{"formula": "KInSe₂", "sg": "P-3m1, no. 164", "xc": "PBEsol", "remark": "without LO-TO splitting", "ω_max(Γ) [cm⁻¹]": 194}
{"formula": "CsAsTe2", "sg": "R3m", "xc": "r2SCAN", "density [g/cc]": 5.346, "mean nearest-neighbor separation [Å]": 3.161, "a-axis length [Å]": 4.326, "unit-cell parameter c [Å]": 26.62, "mean Cs-site bond distance (CN = 6) [Å]": 3.810}
{"formula": "Rh5Sn", "sg": "Cmmm", "xc": "PET-OMAD-S (machine-learned potential)", "wavenumber of the lowest-lying optical phonon at the Brillouin zone centre (negative if imaginary) [cm⁻¹]": 121.6}
{"formula": "MnCoNiIn", "sg": "F-43m, no. 216", "xc": "r2SCAN", "density [g/cc]": 8.797, "mean nearest-neighbor separation [Å]": 2.602, "a-axis length [Å]": 6.009, "mean In-site bond distance (CN = 8) [Å]": 2.602}
{"formula": "Ru₂NiAl₃", "sg": "P4/mmm, no. 123", "xc": "AM05", "calculated band-gap energy [eV]": 0.0}
{"formula": "Cu₂SnTe₃", "sg": "Imm2, no. 44", "xc": "LDA", "V/N [A^3/atom]": 28}
{"formula": "InGaB₂Sb₄", "sg": "Amm2, no. 38", "xc": "HSE06", "ΔE_f [eV/atom]": 0.3}
{"formula": "SrPtSn2Si", "sg": "I4mm", "xc": "LDA", "calculated band-gap energy [eV]": 0.0}
{"formula": "Co4Ti3Al", "sg": "Im-3m", "case": "on the lattice of Co4Ti3Fe", "xc": "r2SCAN", "electronic DOS in a window of about ±0.2 eV centered on the Fermi energy [states/eV per atom]": 0.454, "spin polarization near E_F [%]": 82.18, "largest local spin magnetic moment μ_spin [μ_B]": 1.173}
{"formula": "CdMoN2", "sg": "P63/mmc", "xc": "SevenNet-0 (machine-learned potential)", "V/N [A^3/atom]": 11}
{"formula": "MgYSn2", "sg": "P4/mmm", "xc": "PBEsol", "room-temperature resistivity [μΩ·cm]": 17}
{"formula": "K2GaBC2", "sg": "C2/m", "xc": "r2SCAN+D3(BJ)", "V/N [A^3/atom]": 14}